| crystal | symmetry | functional | result |
|---|---|---|---|
| SrYPt₂P₂ | P3̄m1, trigonal | PET-OMAD-S (machine-learned potential) | elastic constant C44 42.21 GPa; Poisson's ratio (Hill average) 0.315; longitudinal speed of sound in a polycrystal 4.264 km/s; transverse speed of sound in a polycrystal 2.217 km/s; elastic Debye temperature 272.0 K |
| Cs2SnBr4I2 | I4/mmm | PET-OMAD-S (machine-learned potential) | elastic constant C44 8.09 GPa; Poisson's ratio (Hill average) 0.262; longitudinal speed of sound in a polycrystal 2.007 km/s; transverse speed of sound in a polycrystal 1.139 km/s; elastic Debye temperature 112.3 K |
| CdYCu | P6̄2m, hexagonal | PET-MAD-S 1.6 (machine-learned potential) | elastic constant C44 50.68 GPa; highest zone-centre vibration of the computed cell 175.7 cm⁻¹; Poisson's ratio (Hill average) 0.306; longitudinal speed of sound in a polycrystal 3.902 km/s; transverse speed of sound in a polycrystal 2.064 km/s; elastic Debye temperature 250.2 K |
| RhPd₄ | R3̄m, rhombohedral | PET-OMat-S (machine-learned potential) | elastic constant C44 43.87 GPa; Poisson's ratio (Hill average) 0.359; longitudinal speed of sound in a polycrystal 4.511 km/s; transverse speed of sound in a polycrystal 2.116 km/s; elastic Debye temperature 287.3 K |
| BaCa₂Au₂ | I4/mmm, tetragonal | SevenNet-0 (machine-learned potential) | elastic constant C44 8.49 GPa; Poisson's ratio (Hill average) 0.331; longitudinal speed of sound in a polycrystal 2.709 km/s; transverse speed of sound in a polycrystal 1.362 km/s; elastic Debye temperature 142.3 K |
| Ni2Se3 | R-3c | PET-OMat-S (machine-learned potential) | elastic constant C44 32.08 GPa; Poisson's ratio (Hill average) 0.354; longitudinal speed of sound in a polycrystal 4.524 km/s; transverse speed of sound in a polycrystal 2.148 km/s; elastic Debye temperature 277.5 K |
| Sc₃AuGa₂ | P4/mmm, tetragonal | PET-OMat-S (machine-learned potential) | elastic constant C44 61.01 GPa; Poisson's ratio (Hill average) 0.333; longitudinal speed of sound in a polycrystal 4.287 km/s; transverse speed of sound in a polycrystal 2.144 km/s; elastic Debye temperature 267.1 K |
| Zr₂CrZn | P4/mmm, tetragonal | PET-OMat-S (machine-learned potential) | elastic constant C44 19.04 GPa; Poisson's ratio (Hill average) 0.377; longitudinal speed of sound in a polycrystal 4.528 km/s; transverse speed of sound in a polycrystal 2.015 km/s; elastic Debye temperature 258.2 K |
| Li2CdSiTe4 | I-42m | HSE06 | elastic constant C44 13.38 GPa; Poisson's ratio (Hill average) 0.309; longitudinal speed of sound in a polycrystal 3.189 km/s; transverse speed of sound in a polycrystal 1.677 km/s; elastic Debye temperature 178.9 K |
| Mg₂PbMnO₆ | R3, rhombohedral | PET-OMat-S+D3(BJ) (machine-learned potential) | elastic constant C44 83.60 GPa; Poisson's ratio (Hill average) 0.269; longitudinal speed of sound in a polycrystal 6.484 km/s; transverse speed of sound in a polycrystal 3.647 km/s; elastic Debye temperature 543.1 K |
| BaZnBiSb | I4/mmm | PET-OMAD-S (machine-learned potential) | elastic constant C44 19.80 GPa; Poisson's ratio (Hill average) 0.256; longitudinal speed of sound in a polycrystal 2.920 km/s; transverse speed of sound in a polycrystal 1.672 km/s; elastic Debye temperature 177.9 K |
| AuCu₃Al₂ | I4₁/amd, tetragonal | PET-OMat-S (machine-learned potential) | elastic constant C44 60.03 GPa; Poisson's ratio (Hill average) 0.369 |
| MgPd₃Au₃ | P6₃/m, hexagonal | PET-OMat-S (machine-learned potential) | elastic constant C44 27.63 GPa; Poisson's ratio (Hill average) 0.371; longitudinal speed of sound in a polycrystal 3.650 km/s; transverse speed of sound in a polycrystal 1.651 km/s; elastic Debye temperature 216.8 K |
| CoCu₃Al₄ | P4/mmm, tetragonal | MACE-MPA-0 (machine-learned potential) | elastic constant C44 76.47 GPa; Poisson's ratio (Hill average) 0.349; longitudinal speed of sound in a polycrystal 5.801 km/s; transverse speed of sound in a polycrystal 2.797 km/s; elastic Debye temperature 401.3 K |
| InGa₃Al₂N₆ | P31m, trigonal | PET-MAD-S 1.6 (machine-learned potential) | elastic constant C44 93.05 GPa; Poisson's ratio (Hill average) 0.260; Vickers hardness (empirical estimate) 16.06 GPa; longitudinal speed of sound in a polycrystal 7.724 km/s; transverse speed of sound in a polycrystal 4.399 km/s; elastic Debye temperature 642.4 K |
| Sc₂SeS | P6₃/mmc, hexagonal | SevenNet-l3i5 (machine-learned potential) | elastic constant C44 49.94 GPa; Poisson's ratio (Hill average) 0.322; longitudinal speed of sound in a polycrystal 5.567 km/s; transverse speed of sound in a polycrystal 2.855 km/s; elastic Debye temperature 355.4 K |